Calculated properties

PBEsol run on Al1 Ce3 Fe1 S7 (P6_3), neutral sulfur vacancy (V_S) (site 1 of 3), 24-atom cell, from the pure elements finished: E_f = 3.48 eV
SOGGA run on TaWIr6 (P4/mmm), neutral Ir-on-Ta antisite, 32-atom cell, from the pure elements (remark: doubtful: it includes the strain energy of another functional's geometry) finished: E_f = 3.25 eV